Simulation summary

1. Al3P2As (P3m1), +0.75% biaxial strain in the (10-10) plane: HSE06@PBE calculated band gap 1.94 eV
2. MgCd2HgTe4 (Cm), uniaxially strained by -1.2% along [001]: PBEsol effective mass of electrons 0.07 m_e
3. Rb2Se3 (Cmc2_1), uniaxially strained by -1.5% along [010]: HSE06@PBE calculated band gap 1.34 eV
4. Cu2ScAlO4 (P-3m1): GW (G₀W₀@PBEsol) calculated direct gap Eg,dir 3.535 eV